Simulation summary

- CdZn<sub>2</sub>Se<sub>3</sub> [P6<sub>3</sub>mc, hexagonal], V<sub>Cd</sub><sup>0</sup>, cell size N<sub>atoms</sub> = 48: PBEsol+U calculated largest E<sub>g</sub> near the Fermi energy 0.999 eV, calculated gap between the highest occupied and lowest unoccupied levels 0.000 eV
- In<sub>3</sub>Ga<sub>4</sub>AlSe<sub>8</sub> [P3m1, trigonal]: PET-OMat-S+D3(BJ) (machine-learned potential) B<sub>0</sub> 30 GPa
- Cd<sub>3</sub>ZnS<sub>2</sub>Se<sub>2</sub> [P3m1, trigonal]: GGA-PBEsol calculated largest E<sub>g</sub> near the Fermi energy 0.569 eV, calculated gap between the highest occupied and lowest unoccupied levels 0.569 eV
- AlInGaTe2S2 [Pm]: PET-OMat-S (machine-learned potential) Hill shear modulus 9.00 GPa, aggregate Young's modulus Y (VRH) 23.84 GPa, ω<sub>max</sub>(Γ) of the simulation cell 339.9 cm⁻¹, isotropic Poisson ratio (VRH) 0.324, aggregate compressional wave velocity V<sub>P</sub> 2.786 km s⁻¹, aggregate shear-wave velocity V<sub>S</sub> 1.420 km s⁻¹
- RuNi<sub>2</sub>Si<sub>6</sub> [I4/mmm, tetragonal], (100) facet, d<sub>slab</sub> = 7.8 Å: GGA-PBEsol (remark: doubtful: it includes the strain energy of another functional's geometry) surface energy γ 1.54 J/m2
- α-Sn, (001) facet, 10.0 Å layer with hydrogen surface passivation: PBEsol+D3(BJ) (remark: doubtful: it includes the strain energy of another functional's geometry) surface energy referenced to the bulk and molecular H<sub>2</sub> 0.723 J/m2
- Pt3Hg [Pm-3m]: PET-MAD-S 1.6 (machine-learned potential) ΔH<sub>f</sub> 0.02 eV per atom
- GaAlSb<sub>2</sub> [R3m, rhombohedral], (11-20) facet, d<sub>slab</sub> = 4.3 Å: PBE+D3 electron affinity 3.76 eV